First-principles data

6.25 cat.% Gd + 6.25 cat.% Sc co-doped tetragonal HfO2 (P42/nmc) with compensating O vacancies on 3.12% of O sites, zero stress, one Hf28Gd2Sc2O62 special quasirandom structure (SQS) by r2SCAN+rVV10 (remark: not checked against measurements; the tetragonal cell is distorted, and is tetragonal only on average) => VRH bulk modulus 219 GPa, modulus of rigidity (Hill average) 87 GPa
Nb (single atom) / free-standing pristine 1L 1T-TiS2 by rev-vdW-DF2 on r2SCAN+rVV10 geometries (remark: not checked against measurements; a trap on the path costs more to leave) => energy barrier for passing through the monolayer from the landing site 1.11 eV